{"compound": "hexagonal Sc2BiAlO6", "space_group": "No. 187", "method": "DFT (r2SCAN)", "computed smallest direct gap [eV]": 2.331}
{"compound": "rhombohedral ordered Ge0.125Si0.875C", "space_group": "No. 160", "system": "(0001) plane strained biaxially by +1.6%, remaining dimensions unchanged", "method": "r2SCAN+rVV10", "computed smallest direct gap [eV]": 3.148}